Simulation summary

Ba13Ca3 [Amm2, no. 38] by r2SCAN meta-GGA → N_5d(EF) of Ba in states/(eV·Ba atom) 0.44, N_3d(EF) of Ca in states/(eV·Ca atom) 0.22
Ga2VMoO6 [C2/c, no. 15] by r2SCAN+U → splitting between the top valence band and the next same-spin band 0.00 eV
VCrGa [C2/m, no. 12] by r2SCAN meta-GGA → density of states at the Fermi level 0.38 per eV per atom
KNa2PuCl6 [R3, no. 146] by r2SCAN+rVV10 → magnitude of the Pu spin magnetic moment with spin-orbit coupling 4.55 Bohr magnetons, total ms (with SOC) 4.85 μB per formula unit
Sr2Ca7Mg2 [C2/m] by r2SCAN meta-GGA → main component Vzz of the EFG tensor at Sr -1.83 ×10²¹ V/m², Sr quadrupolar asymmetry parameter ηQ 0.88, absolute value of eQV_zz/h at the strontium nucleus 13.5 MHz, maximum strontium nuclear quadrupole resonance (NQR) frequency 2.10 MHz, main component Vzz of the EFG tensor at Mg -0.25 ×10²¹ V/m², Mg quadrupolar asymmetry parameter ηQ 0.50
Y2C2F [C2/c] by r2SCAN meta-GGA → Y 4d orbital occupancy per atom 1.7, occupied Y 4d band center relative to the Fermi level -3.25 eV, C 2p orbital occupancy per atom 3.0, occupied C 2p band center relative to the Fermi level -4.10 eV, F 2p orbital occupancy per atom 5.6, occupied F 2p band center relative to the Fermi level -8.29 eV
ScCo4Sn2Ge4 [I-42m, no. 121] by r2SCAN meta-GGA → absolute value of eQV_zz/h at the germanium nucleus 74.2 MHz, maximum germanium nuclear quadrupole resonance (NQR) frequency 12.4 MHz
C15H14FNO2 [C2, no. 5] by r2SCAN+rVV10 → cell volume per atom 9.1 Å^3/atom
TiV5Mo4 [P4/mmm, no. 123] by r2SCAN meta-GGA → closest V–Mo contact distance 2.61 Å, closest Ti–V contact distance 2.74 Å
Y4Mg3Mn2 [P2/m] by r2SCAN meta-GGA → plasma frequency 1.75 eV, r.m.s. Fermi speed 1.94 ×10⁵ m/s, product of resistivity and mean free path 35.3 ×10⁻¹⁶ Ω m², smallest intraband plasma frequency 1.25 eV, ħω_p (max) 2.30 eV, resistivity scaling figure of merit ρλ for the best axis 24.1 ×10⁻¹⁶ Ω m²
Fr2TlYI6 [Fm-3m] by r2SCAN+rVV10 shifted to the HSE06 gap → n∞ 1.98, optical dielectric constant 3.91, index of refraction at 589 nm 2.06, Abbe number 16, direct absorption edge (α = 1 μm⁻¹) 3.97 eV, theoretical excess of the optical onset over the energy gap 0.22 eV
Ni3Pd4 [C2/m, no. 12] by r2SCAN meta-GGA → logarithmic derivative of the magnetic moment with respect to volume 0.19, incompressibility K 175 GPa
SrCaLaBiO6 [P-4n2, no. 118] by r2SCAN meta-GGA → rate of change of the band gap with pressure 61.9 meV/GPa, theoretical band-gap deformation potential dE_g/d ln V -7.29 eV, theoretical direct band gap deformation potential ∂Eg,dir/∂ln V -7.37 eV, incompressibility K 118 GPa
Li2CrCl4 [C2/m, no. 12] by r2SCAN+U → elastic tensor component C44 17.1 GPa, elastic tensor component C55 11.2 GPa, elastic tensor component C66 18.0 GPa, elastic tensor component C15 3.9 GPa, elastic tensor component C25 0.1 GPa, elastic tensor component C35 3.6 GPa
HfTiNb3 [Cmcm] by r2SCAN meta-GGA → ρλ figure of merit along the worst transport axis 13.4 ×10⁻¹⁶ Ω m²
MnCo4Al5 [P4/mmm, no. 123] by r2SCAN meta-GGA → elastic tensor component C11 234 GPa, elastic tensor component C12 113 GPa, elastic tensor component C13 97.1 GPa, elastic tensor component C33 269 GPa, elastic tensor component C44 150 GPa, elastic tensor component C66 153 GPa